Simulation summary

PBE0-D3(BJ)//ωB97X-D3(BJ) run on gaseous IrCp(C2H4)(CO), name: carbonyl(cyclopentadienyl)(ethylene)iridium (remark: not checked against measurements) finished: vertical ionization energy = 7.54 eV, adiabatic ionization energy = 7.21 eV
HSE06 (partly with r2SCAN force constants) + T-matrix and Boltzmann transport run on zinc-blende GaAs in F-43m, Ti on Ga's site, charge +1, no free-carrier scattering, 1e20 defects/cm³ (remark: the same calculation in r2SCAN missed its lab check on dopants that give free carriers; the defect's scattering is probably a little low; from a small supercell, whose images affect the defect strongly) finished: mean phonon-defect scattering rate from the force-constant change alone (0.5 THz) = 0.052 ns⁻¹, mean phonon-defect scattering rate from the force-constant change alone (1 THz) = 1.1 ns⁻¹, mean phonon-defect scattering rate from the force-constant change alone (1.5 THz) = 8.1 ns⁻¹, mean phonon-defect scattering rate from the force-constant change alone (2 THz) = 41 ns⁻¹, mean phonon-defect scattering rate from the force-constant change alone (3 THz) = 38 ns⁻¹, mean phonon-defect scattering rate from the force-constant change alone (4 THz) = 6.2 ns⁻¹
GGA-PBEsol run on rutile-type TiO2 with 4 substitutional Ta and 1 vacancy, both on the Ti sublattice, per 12 formula units, minimum-energy configuration among those examined, no residual stress, sp. gr. P1, rutile parent-cell axes (a ≤ b) (remark: the same calculation in r2SCAN+rVV10 missed its lab check; the rutile cell can't hold a distortion that may lower it; functionals disagree on whether it's polar; the cell is polar, so this may be a frozen ferroelectric's response; undoped rutile TiO2 comes out much too soft) finished: soft-mode frequency along a = 36 cm-1, soft-mode frequency along b = 26 cm-1, soft-mode frequency along c = 26 cm-1, soft-mode share of the ionic permittivity along a = 0.33, soft-mode share of the ionic permittivity along b = 0.12, soft-mode share of the ionic permittivity along c = 0.77
HSE06 ΔSCF on r2SCAN geometries run on underdense amorphous InGaZnO4 of density 5.53 g/cm³, O atom (neighbours Zn at 1.88 Å (which has 3 O), Ga at 1.89 Å (4 O), Zn at 2.07 Å (4 O), Zn at 2.09 Å (4 O); 2.21 Å from the defect) at an O vacancy (charge +2; the missing O was bonded to 2 Ga and 3 Zn; nearest metals Zn at 2.1 Å, Ga at 2.2 Å, Zn at 2.4 Å, Zn at 2.4 Å and Ga at 2.8 Å) (remark: not checked against measurements; a learned potential made the glass; includes a lasting rearrangement of the glass; without the cell's charged background, about 0.2 eV higher per unit of positive charge) finished: core-level O 1s binding-energy shift (relative to its element's mean in the defect-free film) = 1.11 eV
r2SCAN+rVV10 run on tetragonal P42/nmc Hf0.5Zr0.5O2 with Al substituting 6.25% of the cation sites and charge-compensating vacancies on 1.56% of the O sites, in-plane lattice fixed to the polar phase's (001) plane at -3% biaxial strain, most stable orientation of this phase, one Hf15Zr15Al2O63 special quasirandom structure (remark: the tetragonal cell is distorted, and is tetragonal only on average) finished: volume per cation site = 32.48 Å³, mean in-plane stress (positive if tensile) = -9.0 GPa
GGA-PBEsol run on wurtzite GaN co-doped with Ca (4.17% of cation sites) and Hf (4.17% of cation sites), σ = 0, single SQS configuration, Ga44Ca2Hf2N48 (remark: not checked against measurements) finished: longitudinal sound speed along c at open circuit = 7.35 km/s
RPBE ΔSCF on r2SCAN+rVV10 geometries run on bare (110)-oriented tungsten surface, O atom (in MoO2; bonded to Mo, and to 3 W of the surface; one of 2 alike) of the adsorbed product of the step MoO2Cl* → MoO2* + Cl* (earlier: MoO2Cl2 dissociates at its bond to Cl), coverage = 0.88/nm2 (remark: its lab check passed, but had no case like this; the product may have lower forms) finished: core-level O 1s binding energy (from the Fermi level, calibrated to one measured line) = 530.96 eV
r²SCAN run on wurtzite Al0.67Sc0.33N with La on 8.33% of the cation sites, stress-free, one quasi-random Al28Sc16La4N48 cell, uniform polarization reversal through the layered hexagonal structure (remark: not checked against measurements) finished: switching barrier = 159.4 meV per formula unit, energy of the reversed state relative to the start, with the dopants left in place = 10.6 meV per formula unit, spontaneous polarization (half the charge switched along c) = 104.7 μC/cm²
HSE06 on r2SCAN geometries run on In-Ga-Zn oxide (amorphous, 1:1:4 metal atomic ratio), Zn atom (bonded to 4 O; 3.78 Å from the defect) at an O vacancy (charge +2; the missing O was bonded to 1 Ga and 3 Zn; nearest metals Zn at 2.2 Å, Zn at 2.4 Å, Ga at 2.4 Å, Zn at 2.6 Å and Ga at 3.1 Å) (remark: such values missed their lab check; a learned potential made the glass) finished: quadrupole coupling C_Q of ⁶⁷Zn = -5.8 MHz
ωB97M-V//r2SCAN+rVV10 run on a-Si3N4 surface bearing 4.3 NH2 groups and 4.3 NH groups per nm², reaction [C2H3O2]* + Ru(PhEt)(Et-chd) → [C2H3O2]Ru(PhEt)* + Et-chd (Ru(PhEt)(Et-chd) = (1-ethyl-1,4-cyclohexadiene)(ethylbenzene)ruthenium) at a full inhibitor layer of acetic acid (bound by AcOH + NH2* → C2H3O2* + NH3; 4.3 per nm²), in-plane cell area 1.16 nm² (remark: not checked against measurements; its edge-sharing tetrahedra may be unusually reactive; one patch of a glass that a learned potential made; the slab has a lower form) finished: reaction energy (from the separated reactants to the separated products) = 2.00 eV
ωB97M-V//ωB97X-D3(BJ) run on the gas-phase dissociative electron attachment e⁻ + W(PH3) → W⁻ + PH3 (remark: not checked against measurements; includes a large, rough spin-orbit shift; a ground state's spin is unsure; the neutral has a lower form) finished: thermochemical threshold energy at 0 K = -0.09 eV
ωB97M-V//ωB97X-D3(BJ) run on formation of the NH2⁺ fragment ion via e⁻ + Te(NH2) → Te + NH2⁺ + 2e⁻ in the gas phase (remark: not checked against measurements) finished: thermochemical threshold energy at 0 K = 13.35 eV